Compound	Space group	System	Functional	E_strain [meV/atom]	Stress along the uniaxial loading direction (positive for tension) [GPa]
orthorhombic CaZn2Cu3 intermetallic	No. 65	uniaxially strained by +1.5% along [100]	DFT (PBEsol)	0.919	1.294
LiNbO3	P21/c	+1% uniaxial strain along [010]	PET-OMat-S (machine-learned potential)	0.439	1.117